Computed values

Crystal	Space group	System	Functional	Remark	Result
Mg2LaZn2	-	(100) surface slab, ≈9-Å-thick layer with the outermost La substituted by Ce, indices in the ordered crystal's lattice basis	HISS	-	density of states within about 0.2 eV of the Fermi level 0.561 states/eV per atom; spin polarisation near the Fermi level 6.76 %; largest spin moment on one atom 1.081 μB
Cs2MoF6	No. 164	Ba on the Cs site (BaCs), 1 of 6 replaced	r2SCAN	-	substitution energy -2.39 eV
A15 niobium-germanium	-	Sb on the Nb site (SbNb), 1 of 24 replaced	r2SCAN	-	substitution energy 0.34 eV
Pb8Se3Te4S	No. 6	-	PBEsol	-	formation energy -0.43 eV/atom
Mn5FeC2	No. 31	-	PBEsol	-	density of states within about 0.4 eV of the Fermi level 1.160 states/eV per atom; energy of mixing from Mn3C and Fe3C in the Pnma structure -0.948 meV/atom
Ag2Bi2O2SSe	P4mm	Te substituting for Se, 1 in 4	r2SCAN+rVV10	doubtful: it includes the strain energy of another functional's geometry	substitution energy 0.50 eV
ilmenite-type zinc metagermanate	-	Pd on the Zn site (PdZn), 1 of 8 replaced	PBEsol+DMFT	-	largest lasting moment of a d shell in the paramagnet 1.678 μB; largest instantaneous moment of a d shell 1.758 μB
LiZrRhSn	No. 216	-	PBEsol	without LO-TO splitting	highest zone-center phonon 392 cm-1